Simulation summary

compound & space group & system & theory & remark & result & experimental value \\
\hline
diamond cubic Si & #227 & - & HSE06 & - & calculated E$_{gap}$ 1.19 eV & band gap 1.1 eV (diamond structure, 0 K) \\
cubic CoHfSi(110) surface & #216 & 4.0 Å slab & PBEsol & - & nearest-neighbor distance averaged over all atoms 2.278 angstrom; film thickness measured between the outermost atomic centers 2.229 angstrom; minimum interatomic distance 2.259 angstrom & - \\
rhombohedral Mo$_2$As$_2$O(0001) surface & #166 & 6.3 Å slab & r2SCAN & - & calculated E$_{gap}$ 0.00 eV & - \\
tetragonal MgKP & #129 & - & HSE06 & - & calculated largest eigenvalue gap in the neighborhood of the Fermi level 2.606 eV; calculated gap between the highest occupied and lowest unoccupied levels 2.606 eV & - \\
Pb3SiSn4 & Cm & - & vdW-DF-C09 & - & formation enthalpy 0.24 eV/atom & - \\
hexagonal CdAg$_3$ & #194 & - & PBEsol & - & cell parameter a 5.796 angstrom; c 4.750 angstrom; mass density 10.48 g/cm3; nearest-neighbor distance averaged over all atoms 2.882 angstrom; minimum interatomic distance 2.876 angstrom & - \\
FeB-type TiSi(100) surface & - & 12.9 Å slab & PBEsol & - & surface energy per unit area 2.61 J/m^2 & - \\
rhombohedral Al$_2$CS & #166 & - & PBE & - & formation enthalpy -0.39 eV/atom & - \\
rhombohedral Sn$_2$HfS$_6$ & #148 & - & HSE06@PBE & - & calculated E$_{gap}$ 1.43 eV & - \\
tetragonal WSi$_2$(001) surface & #139 & 15.6 Å slab & r2SCAN+SOC & doubtful: it includes the strain energy of another functional's geometry & surface energy per unit area 2.67 J/m^2 & - \\
PbCdPt & - & slab cut parallel to the (110) plane, ca. 9 Å thick & PBE & - & work function φ 4.17 eV & - \\
wurtzite ZnO & #186 & - & PBEsol & - & calculated minimum direct energy gap 0.622 eV & band gap 3.3 eV (hexagonal) \\
monoclinic ordered TiSi$_{0.5}$Ge$_{0.5}$ & #12 & $\mathrm{V_{Ge}}$[0], 28-atom host supercell, chemical potentials taken from the elemental phases & PBEsol & doubtful: the cell's symmetry or starting geometry may have kept it from a lower structure & formation energy E$_f$ 2.02 eV & - \\
tetragonal ordered Ba$_{0.5}$Sr$_{0.5}$Bi$_3$ & #123 & - & r2SCAN & - & calculated E$_{gap}$ 0.00 eV & - \\
tetragonal ordered Ba$_{0.25}$Sr$_{0.75}$FCl & #107 & - & SevenNet-l3i5+D3(BJ) (machine-learned potential) & - & incompressibility 50 GPa & - \\
rhombohedral InBP$_2$(11-20) surface & #160 & 3.6 Å slab & optB88-vdW & - & valence band maximum below the vacuum level 5.54 eV & - \\
VCl$_3$ & - & $\mathrm{Mg_{V}}$ in a sheet, Mg doping level: 25% & PBE & - & net μ$_{spin}$ per cell 5 μB; maximum local spin moment 1.695 μB & - \\
triclinic CdSrAs$_2$O$_7$ & #2 & - & PBEsol & - & calculated E$_{gap}$ 2.49 eV & - \\
orthorhombic Al$_2$SiO$_5$ & #63 & $\mathrm{Al_{Si}}$[0], 48-atom supercell & PBEsol & - & mean outward displacement of first-shell atoms from the defect site 0.081 angstrom; maximum host-atom displacement 0.131 angstrom & - \\
PtNi3Al4 & Cmmm & - & PBE & - & electronic density of states near the Fermi level (within about 0.2 eV) 0.400 states/eV per atom & - \\
rhombohedral Hg$_2$AsI & #160 & - & PBEsol & - & electronic density of states near the Fermi level (within about 0.2 eV) 0.092 states/eV per atom & - \\
monoclinic ordered In$_{0.5}$GaAl$_{0.5}$AsN & #8 & - & r2SCAN & - & formation enthalpy -0.33 eV/atom & - \\
Bi4Sb2Te9 & - & sheet & PBEsol & - & cell parameter a 4.297 angstrom; lattice parameter b 22.38 angstrom; nearest-neighbor distance averaged over all atoms 3.030 angstrom; out-of-plane distance between the outermost atoms 7.547 angstrom; average distance between Te and its 3 nearest neighbours 3.070 angstrom & - \\
rhombohedral Sn$_2$CdCuO$_6$ & #146 & - & r2SCAN+rVV10 & doubtful: it includes the strain energy of another functional's geometry & formation enthalpy -1.52 eV/atom & - \\
cubic Ag & #225 & $\mathrm{N_{i}}$[0], 27-atom host supercell, chemical potentials taken from the elemental phases & LDA & doubtful: it includes the strain energy of another functional's geometry & formation energy E$_f$ 2.32 eV & - \\
trigonal ordered In$_{1.5}$Al$_{1.5}$N$_2$P & #156 & - & LDA & doubtful: it includes the strain energy of another functional's geometry & formation enthalpy -0.43 eV/atom & - \\
tetragonal CoMnHf$_2$(110) surface & #123 & 8.8 Å slab & PBEsol & doubtful & calculated E$_{gap}$ 0.00 eV & - \\
SiGe5N8 & Cc & neutral N vacancy (site 5 of 8), 28-atom cell & PBEsol & doubtful & calculated largest eigenvalue gap in the neighborhood of the Fermi level 0.925 eV & - \\
tetragonal InTlSe$_2$ & #140 & $\mathrm{Mg_{Tl}}$, Mg doping level: 12.5% & PBEsol & - & cell parameter a 7.978 angstrom; c 6.820 angstrom; mean distance between the dopant and its 10 nearest neighbours 3.288 angstrom; volumetric strain based on volume per atom -0.277 % & - \\
hexagonal Al$_2$Th(11-20) surface & #191 & 8.8 Å slab & PBEsol & - & work function φ 4.13 eV & - \\
BiSb3S3Te3 & Cm & sheet, 2 layers & LDA & doubtful & valence band maximum below the vacuum level 6.07 eV & - \\
FeB-type ZrSi & - & $\mathrm{V_{Si}}$[0], 32-atom supercell & PBE & - & electronic density of states near the Fermi level (within about 0.4 eV) 0.440 states/eV per atom & - \\